r2SCAN run on amorphous 41.6Al2O3-40CaO-18.4P2O5 (mol%) (remark: a learned potential made the glass) finished: static dielectric constant = 7.44
r2SCAN run on amorphous Si56Al44 oxynitride with 39% N (remark: a learned potential made the glass) finished: static dielectric constant = 7.30
r2SCAN run on a-As22Ga13Ag9Se56 (remark: a learned potential made the glass) finished: static dielectric constant = 12.4
r2SCAN run on amorphous Zr50Ta28Nb22 oxide (remark: a learned potential made the glass) finished: static dielectric constant = 22.0
r2SCAN run on amorphous Hf35Lu34Zr31 oxide (remark: a learned potential made the glass) finished: static dielectric constant = 19.3
r2SCAN run on amorphous 57.5In2O3-42.5HfO2 (mol%) (remark: a learned potential made the glass) finished: static dielectric constant = 18.4
r2SCAN run on a-Si0.83Al0.17O0.572N0.895 (remark: a learned potential made the glass) finished: static dielectric constant = 7.35
r2SCAN run on amorphous 60SiO2-40MgO (mol%) (remark: a learned potential made the glass) finished: static dielectric constant = 6.13
r2SCAN run on a-Si91N9 (2.375 g/cm3) (remark: a learned potential made the glass) finished: static dielectric constant = 15.4
r2SCAN run on amorphous 79.5HfO2-13.6Al2O3-6.8TiO2 (mol%) (remark: a learned potential made the glass) finished: static dielectric constant = 17.1
r2SCAN run on amorphous 38.7PbO-7.5La2O3-53.8TeO2 (mol%) (remark: a learned potential made the glass) finished: static dielectric constant = 18.1
r2SCAN run on amorphous Zr57Al33Hf10 oxide (remark: a learned potential made the glass) finished: static dielectric constant = 19.1